{"compound": "Zn substituting for Al at the Σ5 (210)[001] symmetric tilt grain boundary in L12 Al3Sc", "system": "substituting for Al 1.9 Å from the boundary plane, one solute atom per 1.12 nm²", "method": "r²SCAN", "remark": "not checked against measurements", "ΔE_seg from a substitutional site in bulk Al3Sc (negative = attractive) [eV]": -0.05}
{"compound": "S replacing Al at the coincidence interface of Al3Sc(111) with O-terminated α-quartz SiO2(0001)", "system": "Al replaced by a solute atom 1.0 Å from the interface, coverage one solute per 0.87 nm², 3 and 4 surface cells matched, relative rotation 30°, SiO2 strained 1.7% and 1.7%", "method": "r²SCAN", "remark": "not checked against measurements; an idealized interface, with no sites tried inside the SiO2; the partner has distorted; a lower structure may exist", "ΔE_seg from a substitutional site in bulk Al3Sc (negative = attractive) [eV]": -2.11}
{"compound": "Al substituting for Sc at the coincidence interface of Al3Sc(111) with two sheets of graphene", "system": "0.87 nm² of interface per antisite defect, lattices rotated 30° and matched at 3:16 surface cells, imposed graphene strains 1.8% and 1.8%", "method": "rev-vdW-DF2", "remark": "not checked against measurements; an idealized interface, with no sites tried inside the graphene", "E_seg,min (from a substitutional site in bulk Al3Sc, negative if bound) [eV]": -0.86}
{"compound": "Cl occupying Al sites at the coincidence-lattice interface of Al3Sc(111) against Ti-terminated TiN(111)", "system": "Al replaced by a solute atom 3.6 Å from the interface, coverage one solute per 0.87 nm², 1 and 4 surface cells matched, relative rotation 0°, TiN strained -3.4% and -3.4%", "method": "r²SCAN", "remark": "not checked against measurements; an idealized interface, with no sites tried inside the TiN", "ΔE_seg from a substitutional site in bulk Al3Sc (negative = attractive) [eV]": -0.22}